{"formula": "orthorhombic BaMgSe2", "sg": "Pnma", "xc": "r²SCAN+rVV10", "maximum phonon frequency [1/cm]": 322, "highest longitudinal-optic mode frequency at the Brillouin zone centre [1/cm]": 322, "average phonon frequency ⟨ω⟩ [1/cm]": 136, "Debye temperature from the first moment of the phonon density of states [K]": 262, "largest phonon band gap [1/cm]": 20, "vibrational energy at 0 K [meV/atom]": 25.4}
{"formula": "orthorhombic AlInS2Se", "sg": "Cmc21", "xc": "r²SCAN+rVV10", "maximum phonon frequency [1/cm]": 517, "highest longitudinal-optic mode frequency at the Brillouin zone centre [1/cm]": 517, "average phonon frequency ⟨ω⟩ [1/cm]": 214, "Debye temperature from the first moment of the phonon density of states [K]": 411, "largest phonon band gap [1/cm]": 43, "vibrational energy at 0 K [meV/atom]": 39.9}
{"formula": "trigonal BaO8SnV2", "sg": "P-3", "xc": "r2SCAN", "maximum phonon frequency [1/cm]": 981, "highest longitudinal-optic mode frequency at the Brillouin zone centre [1/cm]": 980, "average phonon frequency ⟨ω⟩ [1/cm]": 381, "Debye temperature from the first moment of the phonon density of states [K]": 732, "largest phonon band gap [1/cm]": 275, "vibrational energy at 0 K [meV/atom]": 70.9}
{"formula": "orthorhombic GeMgSr", "sg": "Pnma", "xc": "r2SCAN", "maximum phonon frequency [1/cm]": 263, "highest longitudinal-optic mode frequency at the Brillouin zone centre [1/cm]": 258, "average phonon frequency ⟨ω⟩ [1/cm]": 148, "Debye temperature from the first moment of the phonon density of states [K]": 284, "largest phonon band gap [1/cm]": 21, "vibrational energy at 0 K [meV/atom]": 27.5}
{"formula": "monoclinic BaC2O6Sr", "sg": "C2/c", "xc": "r2SCAN", "maximum phonon frequency [1/cm]": 1548, "highest longitudinal-optic mode frequency at the Brillouin zone centre [1/cm]": 1548, "average phonon frequency ⟨ω⟩ [1/cm]": 512, "Debye temperature from the first moment of the phonon density of states [K]": 982, "largest phonon band gap [1/cm]": 391, "vibrational energy at 0 K [meV/atom]": 95.2}
{"formula": "monoclinic FO4SeY", "sg": "C2/m", "xc": "r2SCAN", "maximum phonon frequency [1/cm]": 1021, "highest longitudinal-optic mode frequency at the Brillouin zone centre [1/cm]": 1021, "average phonon frequency ⟨ω⟩ [1/cm]": 374, "Debye temperature from the first moment of the phonon density of states [K]": 717, "largest phonon band gap [1/cm]": 267, "vibrational energy at 0 K [meV/atom]": 69.5}
{"formula": "orthorhombic K2HgCl4·H2O", "sg": "Pbam", "xc": "r2SCAN", "maximum phonon frequency [1/cm]": 3635, "highest longitudinal-optic mode frequency at the Brillouin zone centre [1/cm]": 3635, "average phonon frequency ⟨ω⟩ [1/cm]": 449, "Debye temperature from the first moment of the phonon density of states [K]": 860, "largest phonon band gap [1/cm]": 1914, "vibrational energy at 0 K [meV/atom]": 83.4}
{"formula": "cubic O8SnZr3", "sg": "P-43m", "xc": "r2SCAN", "maximum phonon frequency [1/cm]": 739, "highest longitudinal-optic mode frequency at the Brillouin zone centre [1/cm]": 728, "average phonon frequency ⟨ω⟩ [1/cm]": 371, "Debye temperature from the first moment of the phonon density of states [K]": 712, "largest phonon band gap [1/cm]": 31, "vibrational energy at 0 K [meV/atom]": 69.0}
{"formula": "MgTiF6", "sg": "R-3", "xc": "r2SCAN", "maximum phonon frequency [1/cm]": 734, "highest longitudinal-optic mode frequency at the Brillouin zone centre [1/cm]": 734, "average phonon frequency ⟨ω⟩ [1/cm]": 317, "Debye temperature from the first moment of the phonon density of states [K]": 608, "largest phonon band gap [1/cm]": 62, "vibrational energy at 0 K [meV/atom]": 58.9}
{"formula": "rhombohedral Br3IrTe6", "sg": "R-3c", "xc": "r²SCAN+rVV10", "maximum phonon frequency [1/cm]": 185, "highest longitudinal-optic mode frequency at the Brillouin zone centre [1/cm]": 185, "average phonon frequency ⟨ω⟩ [1/cm]": 111, "Debye temperature from the first moment of the phonon density of states [K]": 213, "largest phonon band gap [1/cm]": 0, "vibrational energy at 0 K [meV/atom]": 20.7}
{"formula": "orthorhombic Au2BaSiTe4", "sg": "I222", "xc": "r²SCAN+rVV10", "remark": "may be too low, without LO-TO splitting", "maximum phonon frequency [1/cm]": 361}
{"formula": "tetragonal As4BeCdSi2", "sg": "I-4", "xc": "r2SCAN", "maximum phonon frequency [1/cm]": 478, "highest longitudinal-optic mode frequency at the Brillouin zone centre [1/cm]": 478, "average phonon frequency ⟨ω⟩ [1/cm]": 242, "Debye temperature from the first moment of the phonon density of states [K]": 463, "largest phonon band gap [1/cm]": 100, "vibrational energy at 0 K [meV/atom]": 44.9}